Formula	Space group	Case	Method	Mean outward displacement of first-shell atoms from the defect site [Å]	Largest displacement magnitude among host-lattice atoms [Å]
HfZrCGe	P-6m2	neutral Zr-on-Hf antisite, 32-atom cell	r²SCAN	0.019	0.037